First-principles data

At the LAK + Boltzmann transport with a constant relaxation time level, LaAuSn (space group P6₃mc) (r2SCAN-optimized geometry) (remark: the same calculation in r2SCAN missed its lab check on Hall coefficients for a constant mean free path; its Fermi surface is small, so slight doping could change this greatly) shows an ordinary weak-field Hall coefficient at 295 K (negative if electron-like) (field along a) of 330 ×10⁻¹⁰ m³/C, an ordinary weak-field Hall coefficient at 295 K (negative if electron-like) (field along c) of 545 ×10⁻¹⁰ m³/C and an ordinary weak-field Hall coefficient at 295 K (negative if electron-like) (averaged over directions) of 402 ×10⁻¹⁰ m³/C. At the B3LYP-D4/C-PCM level, the second transition state in the aqueous cleavage of the Si-O bond of Si(OH)2-O in the ring Si(OH)2O(Si(OH)2O)2 (a cluster model of strained SiO2) by HF (3 further explicit waters, etchant at 1 mol/L, associative path; at this point: Si-O breaks and H transfer) shows a Si-O distance (bond to the leaving group) of 1.872 Å and a magnitude of the imaginary frequency of 481 cm-1.